DFT results

compound	symmetry	system	theory	remark	energy of substitution [eV]
Sc₃AsTe₃	P2₁/m, monoclinic	Sb-on-As substitution (Sb_As), 1 in every 4 substituted	MACE-MPA-0 (machine-learned potential)	-	0.9
ZnSiPAs	I212121	Bi substituting for P, 1 in 8	PET-OMAD-S (machine-learned potential)	-	1.6
Ti₂TaMoAl₈	Pmm2, orthorhombic	Zn-on-Al substitution (Zn_Al) (site 3 of 8), 1 in every 16 substituted	BEEF-vdW	doubtful: it includes the strain energy of another functional's geometry	0.4
LN-type ZnTiO₃	-	Na-on-Zn substitution (Na_Zn), 1 in every 8 substituted	MACE-MPA-0 (machine-learned potential)	-	0.0
RbUCuS3	Cmcm	Cl substituting for S (5-fold site), 1 in 18	PBEsol	-	0.2
NbW3S5Te3	P3m1	As substituting for S (site 3 of 5), 1 in 15	PET-OMat-S (machine-learned potential)	doubtful: it includes the strain energy of another functional's geometry	1.3
tetragonal FeSi₂	-	Ga-on-Si substitution (Ga_Si), 1 in every 16 substituted	r²SCAN-L	doubtful: it includes the strain energy of another functional's geometry	0.0
InN	F4̄3m, cubic	Br-on-N substitution (Br_N), 1 in every 16 substituted	HSE06	doubtful: it includes the strain energy of another functional's geometry	1.5
HfZr2S4Se2	P3m1	Lu substituting for Hf, 1 in 4	r²SCAN+D3(BJ)	doubtful	0.2
HfTiTe₄	P2/m, monoclinic	In-on-Hf substitution (In_Hf), 1 in every 4 substituted	optB88-vdW	-	2.6
MgZn₃Sn₂O₈	C2/m, monoclinic	F-on-O substitution (F_O) (next to 1 Mg, 2 Sn and 1 Zn), 1 in every 16 substituted	BEEF-vdW	doubtful: it includes the strain energy of another functional's geometry	0.3
CaV₂O₄	Cmcm, orthorhombic	Ti-on-vanadium substitution (Ti_V), 1 in every 12 substituted	PBEsol	doubtful: the cells may be in different spin or electronic states, so their differences needn't come from the stated change	-1.8
orthorhombic CdP₂	-	Ir-on-Cd substitution (Ir_Cd), 1 in every 16 substituted	PBEsol	-	1.0
PdSn₅	Fmmm, orthorhombic	Co-on-Pd substitution (Co_Pd), 1 in every 4 substituted	r²SCAN+rVV10	-	1.4
Ga₆P₂As₃Sb	Pmm2, orthorhombic	Mg-on-Ga substitution (Mg_Ga) (site 1 of 4), 1 in every 12 substituted	HSE06	doubtful: it includes the strain energy of another functional's geometry	0.6
Pb₅Ge₃O₁₁	P3, trigonal	Bi-on-Pb substitution (Bi_Pb) (site 7 of 9), 1 in every 15 substituted	PBEsol	-	1.5
SrAuF4	I4/mcm	Cl substituting for F, 1 in 16	SevenNet-l3i5 (machine-learned potential)	-	1.8
6R-TaSe₂	-	Mn-on-Ta substitution (Mn_Ta) (site 2 of 2), 1 in every 8 substituted	r2SCAN	doubtful: it includes the strain energy of another functional's geometry	1.2
Ti₄MoC₅	R3̄m, rhombohedral	W-on-Ti substitution (W_Ti) (site 1 of 2), 1 in every 16 substituted	PBEsol	-	1.1
Sn₄Ge₄S₃Se₅	Pm, monoclinic	P-on-S substitution (P_S) (site 2 of 3), 1 in every 6 substituted	HSE06	doubtful: it includes the strain energy of another functional's geometry	1.5
Cd5Se3Te2	Cm	As substituting for Te (site 1 of 2), 1 in 6	PET-OMat-S (machine-learned potential)	-	1.2
Pd₂Cu₁₃	P1̄, triclinic	Pt-on-Pd substitution (Pt_Pd), 1 in every 4 substituted	r²SCAN+SOC	doubtful: it includes the strain energy of another functional's geometry	-0.2
HgAt₂	P4₂/nmc, tetragonal	In-on-Hg substitution (In_Hg), 1 in every 8 substituted	HSE06+D3(BJ)	doubtful: it includes the strain energy of another functional's geometry	0.3
AsNbO4	P-1	Sn substituting for As, 1 in 6	rVV10	-	0.5